With optB88-vdW//rev-vdW-DF2, we obtain for the reaction MoH2Cp2(g) + 4 CH3OH(g) → Mo(s) + 5 C2H4(g) + 4 HCHO(g) (remark: this method missed its lab check, putting depositions too far uphill) an E_elec(products) − E_elec(reactants) of 4.25 eV, a free energy of reaction, ΔGr, at 200 °C and a partial pressure of 1 bar for each gas of 0.61 eV, a free energy of reaction, ΔGr, at 300 °C and a partial pressure of 1 bar for each gas of -0.05 eV and a free energy of reaction, ΔGr, at 400 °C and a partial pressure of 1 bar for each gas of -0.71 eV.

With HSE06 on r²SCAN geometries, we obtain for an O atom (bonded to 2 In and 1 Ga at 1.84 to 2.19 Å) in a-InGaZnO4 (cooling rate 3 K/ps) (no defects, quench #4) (remark: such values missed their lab check; a learned potential made the glass) a ¹⁷O quadrupole coupling constant (C_Q) of 4.52 MHz.

With HSE06 on r²SCAN geometries, we obtain for the recoil ejection of CH3 from the surface of α-cristobalite SiO2(101) with 4.9 Si-CH3 per nm² (recoil group: whole CH3, direction: outward normal, surface attachment: 1 C-Si bond, depth of group's C below highest atom: 0.70 Å, cell: 1.63 nm², temperature: 0 K) (remark: not checked against measurements) a ΔE for removal of neutral CH3 to infinity (all atoms frozen) of 4.59 eV.

With r²SCAN ΔSCF on r²SCAN+rVV10 geometries, we obtain for an F atom (bonded to Cl; one of 2 alike) of intact adsorbed ClF3 on amorphous Al2O3 with 7.2 OH per nm² (coverage 0.90 per nm²) (remark: not checked against measurements; one small patch, and a learned potential made the glass; the surface is metastable, as it has a lower form; at best metastable, as a reacted form is lower) an initial-state part of the F 1s shift (relative to F bonded to Cl in gaseous ClF3, 1.71 Å from its heavy neighbour) of 0.18 eV.

Calculations on breaking of the Si–O bond in the SiO2 model compound Si(OH)3-OSiH3 by HF combined with HCl under aqueous conditions (explicit solvation by 3 extra waters, 1 molar etchant in preassociated form, associative channel) with DLPNO-CCSD(T)/CBS//B3LYP-D4 plus ωB97M-V/SMD solvation (remark: this method missed its lab check) yield a Gibbs free energy of association of the separated reactants into the reactant complex at 25 °C of 14.0 kJ mol⁻¹, a ΔG at 25 °C from the separated reactants to the first transition state (Si–F bond formation with hydrogen transfer) of 61.8 kJ mol⁻¹, a free-energy difference at 25 °C (first intermediate, an adduct, minus separated reactants) of 38.2 kJ mol⁻¹, a G_rel of the 2nd TS (H transfer, 25 °C, reference: reactants at infinite separation) of 42.9 kJ mol⁻¹, a Gibbs energy ΔG of the 2nd intermediate (addition complex) relative to the infinitely separated reactants at 25 °C of 31.5 kJ mol⁻¹ and a ΔGPC relative to isolated reactants (T = 25 °C) of 2.6 kJ mol⁻¹.

Calculations on cubic C (#227) (under uniaxial tension along [221], all other stress components relaxed) with r²SCAN yield a transverse strain perpendicular to the loading direction and to [1-10] at 1% tensile strain of -0.1 %, a transverse strain perpendicular to the loading direction and to [1-10] at 2.5% tensile strain of -0.2 %, a transverse strain perpendicular to the loading direction and to [1-10] at 5% tensile strain of -0.3 %, a transverse strain perpendicular to the loading direction and to [1-10] at 7.5% tensile strain of -0.5 %, a transverse strain perpendicular to the loading direction and to [1-10] at 10% tensile strain of -0.6 % and a transverse strain perpendicular to the loading direction and to [1-10] at 12.5% tensile strain of -0.7 %.

Calculations on trigonal Ta2N (#164) (crystal structure from r2SCAN) with r²SCAN + spin-orbit coupling + Boltzmann transport with a constant relaxation time (remark: the same calculation in r2SCAN missed its lab check on Hall coefficients for a constant mean free path) yield an ordinary Hall effect (OHE) coefficient in a weak a-axis magnetic field at 295 K (negative for electrons) of -1.31 ×10⁻¹⁰ m³/C, an ordinary Hall coefficient R0 in the low-field limit (T = 295 K, H ∥ c, negative for electrons) of -1.17 ×10⁻¹⁰ m³/C and a direction-averaged ordinary low-field Hall coefficient RH at 295 K (negative for electrons) of -1.26 ×10⁻¹⁰ m³/C.

With r²SCAN, we obtain for interstitial F atom at the asymmetric Σ75 interface joining (3 -4 0) and (2 -11 10) faces of fcc Cu grains, 52.2° misorientation (site ranked 33 of 62 by stability with a machine-learned interatomic potential (1 = most stable), 1.04 solute atoms/nm²) (remark: not checked against measurements; the solute changed the boundary's structure) a segregation energy relative to the most stable bulk Cu site (negative = bound) of -0.65 eV.